compound & system & theory & remark & energetically favored charge state with the Fermi level at the top of the valence band of amorphous In$_3$GaZn$_2$O$_8$ [e] \\
\hline
V_O + N near the interface of a-HfO$_2$ on a-In$_3$GaZn$_2$O$_8$ & 0.1 Å into the a-HfO$_2$ from interface 1 & HSE06 & one site in one model; shallow levels aren't counted; includes a wider rearrangement of the stack; a more oxidized form may be more stable & 5 \\